C14 Laves phase Os2Gd (10-10), 13.7 Å thick layer by r2SCAN → electron work function 3.16 eV
monoclinic TaZrC (110) (space group C2/m), 6.1 Å thick layer by PBEsol → electron work function 3.04 eV
NbV2Mo (space group P4/mmm), (110) surface, 8.7 Å film by r2SCAN → electron work function 4.58 eV
MoSi2-type AlAu2 (100), 8.3 Å thick layer by HSE06 → electron work function 4.52 eV
monoclinic Al8Nb3 (100) (space group C2/m), 9.2 Å thick layer by vdW-DF2 → electron work function 3.85 eV
AlNiCoRu, (100)-oriented film, thickness ≈ 7 Å, Pt substituted for the outermost Al by HSE06 (remark: doubtful) → electron work function 4.61 eV
AgHf, (001)-oriented film, thickness ≈ 13 Å, Ta substituted for the outermost Hf by HSE06 → electron work function 4.78 eV
orthorhombic WRuO5 (100) (space group Pmma), 3.8 Å thick layer by HSE03 (remark: doubtful: the k-mesh, or the interpolation on it, may be too coarse) → electron work function 4.81 eV
tetragonal RuW4V5 (110) (space group P4/mmm), 8.6 Å thick layer by r2SCAN+D3(BJ)-ATM → electron work function 4.81 eV
monoclinic Ag3BaSb2 (110) (space group C2/m), 13.2 Å thick layer by PBEsol → electron work function 3.52 eV
rhombohedral NiPtBa2 (11-20) (space group R3m), 4.3 Å thick layer by LDA (remark: doubtful) → electron work function 2.19 eV
RbCuFCl2 (space group I4/mcm), (100) surface, 3.6 Å film by PBEsol → electron work function 6.00 eV
Bi2In3Ba2, (100)-oriented film, approximately 12 Å thick, indexed in the ordered unit cell, with Pb on the outermost Bi sites by HSE06 (remark: doubtful) → electron work function 2.99 eV
tetragonal BiAu2Mg (110) (space group P4/mmm), 9.7 Å thick layer by r2SCAN → electron work function 4.07 eV
CaMg3 (space group P63/mmc), (10-10) surface, 11.7 Å film by optB88-vdW → electron work function 3.04 eV
tetragonal Ag4HfMg5 (110) (space group P4/mmm), 8.9 Å thick layer by MS-PBEl → electron work function 3.83 eV
monoclinic Ga5P2As2Sb (100) (space group C2), 4.5 Å thick layer by PBEsol (remark: doubtful) → electron work function 4.55 eV
tetragonal Nb2TaGe2 (100) (space group P4/mbm), 10.2 Å thick layer by BEEF-vdW → electron work function 4.47 eV
trigonal Ru2Mo3Nb4 (10-10) (space group P-3m1), 7.7 Å thick layer by MS-PBEl → electron work function 3.81 eV
CoCuSnBi (space group P3m1), (11-20) surface, 6.1 Å film by HSE06 → electron work function 4.30 eV
corundum-type V2O3 (11-20), 7.2 Å thick layer by PBEsol (remark: doubtful: the cells may be in different spin or electronic states, so their differences needn't come from the stated change) → electron work function 4.39 eV; vs experiment: V2O3 (R-3c): work function 4.9 eV (average for clean surface)
rhombohedral ZnRu4Ti3 (11-20) (space group R-3m), 10.7 Å thick layer by HSE06 → electron work function 4.43 eV
hexagonal Al3Ga2PdMg3 (10-10) (space group P-62m), 17.8 Å thick layer by PBEsol → electron work function 4.01 eV
Hf4InC2As (space group P-6m2), (11-20) surface, 6.7 Å film by r2SCAN+SOC → electron work function 3.59 eV
tetragonal GaIr4Sc5 (110) (space group P4/mmm), 9.1 Å thick layer by r2SCAN → electron work function 4.05 eV
tetragonal W2Ti (001) (space group I4/mmm), 4.7 Å thick layer by WC → electron work function 3.82 eV
trigonal InAuSb (11-20) (space group P3m1), 12.2 Å thick layer by HSE06 → electron work function 4.47 eV
WAlO4 (space group Cmmm), (010) surface, 13.3 Å film by r2SCAN → electron work function 5.19 eV
tetragonal PdTa (100) (space group P4/nmm), 6.6 Å thick layer by PBEsol → electron work function 4.14 eV
In2PdSr2, (001)-oriented film, approximately 11 Å thick, indexed in the ordered unit cell, with Sn on the outermost In sites by PBEsol → electron work function 3.25 eV
tetragonal CuNb5 (110) (space group P4/mmm), 4.7 Å thick layer by GAM → electron work function 4.25 eV
monoclinic Sn2Pd2La (100) (space group C2/m), 8.4 Å thick layer by HSE06 → electron work function 4.09 eV